DFT results

Task: estimate the DD-RSH-CAM result for the point defect Cr_Mg in MgSe4Zn3 (space group P-43m) (alloy with an ordered atomic arrangement) (remark: this method missed its lab check on levels).
Answer: zero-phonon line (ZPL) for electron capture at q = +1 2.85 eV, lattice reorganization energy λ (e⁻ capture, initial q = +1) 0.43 eV, mean phonon energy of the q → q − 1 electron-capture transition with q = +1 25 meV, lower limit of the Huang-Rhys parameter for electron capture at q = +1 17.5, classical electron capture barrier for charge state +1 3.36 eV and emission maximum assuming radiative electron capture by a center of charge +1 2.41 eV

Q: What does hybrid DFT (HSE06) give for the point defect Pt_i in silicon carbodiimide nitride (space group Aea2) (remark: a lower state may be missing; a charge may not be stable; this method missed its lab check on levels)?
A: The zero-phonon line for hole capture in charge state -1 is 3.77 eV, the relaxation energy E_rel (hole capture, initial charge -1) is 1.63 eV, the mean energy of the phonons coupled to hole capture by a centre of charge -1 is 86 meV, the classical hole capture barrier from the configuration coordinate diagram (initial charge -1) is 0.71 eV, the E_em (radiative h⁺ capture, initial charge -1) is 2.14 eV and the photoluminescence linewidth at room temperature for recombination of a valence-band hole with the defect in charge state -1 is 0.91 eV.